An O atom (bonded to 2 In and 1 Ga; 3.42 Å from the defect) at an O vacancy (charge 0; the missing O was bonded to 1 In, 2 Ga and 1 Zn; nearest metals Ga at 1.6 Å, In at 2.1 Å, Ga at 2.2 Å, Zn at 2.5 Å and Ga at 2.9 Å) in low-density a-InGaZnO₄ (ρ = 4.75 g/cm³) was studied in r2SCAN meta-GGA (remark: not checked against measurements; a learned potential made the glass; with the core hole its sign may differ), where its initial-state O 1s core-level binding energy shift relative to the O average in the defect-free film equals 0.12 eV and its ΔE_B(O 1s, initial state) with respect to the same site in the defect-free cell equals -0.04 eV.

Within r2SCAN meta-GGA, an O atom (bonded to 2 In and 1 Ga; 2.52 Å from the defect) at an O vacancy holding one H (charge -1; as H on metal; the missing O was bonded to 1 In and 2 Ga; nearest metals Ga at 1.7 Å, Ga at 1.9 Å, In at 2.0 Å, In at 3.2 Å and Ga at 3.2 Å) in amorphous In-Ga oxide (In:Ga = 3:1) (remark: not checked against measurements; a learned potential made the glass; it may ionize in a larger cell; metals trap two of the electrons, and in HSE06 such forms are almost never as stable as charge +1; without the cell's charged background, about 0.2 eV higher per unit of positive charge; with the core hole its sign may differ) is found to have an initial-state O 1s core-level binding energy shift relative to the O average in the defect-free film of -0.11 eV and a ΔE_B(O 1s, initial state) with respect to the same site in the defect-free cell of -0.02 eV.